Calculated properties

Compound & Symmetry & System & Functional & Result \\
\hline
BiSb$_{3}$Se$_{6}$ & Cm & - & B1WC & calculated band gap 0.49 eV \\
SnGe$_{7}$C$_{4}$ & P3m1 & -0.5% uniaxial strain along [11-20] & PBEsol & volume 15.8 Å³/atom \\